Simulation summary

| Crystal | Space group | Case | Theory | Remark | Result |
|---|---|---|---|---|---|
| GaN | - | Co atom occupying a Ga lattice site (Co_Ga), charge 0, spin 2, about Cs symmetry, nucleus: Ga with 4 N at 1.94 to 1.95 Å, 3.18 Å from the atom with the most spin, mean of 2 alike, the higher in isotropic coupling's size of 2 such | r2SCAN on HSE06 geometries | the isotropic part lacks core polarization; in a test radical the isotropic part was over 25% off the all-electron value | gallium-69 contact hyperfine constant 6.45 MHz; axial hyperfine coupling constant b of ⁶⁹Ga (with A∥ = a + 2b) 1.56 MHz |
| cubic TiN | Fm-3m, #225 | [011] step on the (100) surface, single-height unreconstructed steps separated by 13.4 Å terraces on (9 -1 1), edge termination ranked second in stability by PBEsol at the centre of the chemical potential window, lowest coordination number 3 on Ti, 0.5 N atoms missing per period with respect to bulk and terraces | r2SCAN+rVV10 on rescaled PBEsol geometries | this method missed its lab check; run without spin, though a magnetic state lies lower | formation energy per step period at the center of the chemical potential range bounded by the pure elements 1445 meV; step energy per unit length at chemical potentials midway between the pure-element limits 482.6 meV/Å; step energy per repeat unit under Ti-rich conditions (Δμ_Ti = 0 relative to elemental Ti) 422 meV; step energy per repeat unit under N-rich conditions (Δμ_N = 0 relative to elemental N) 2468 meV |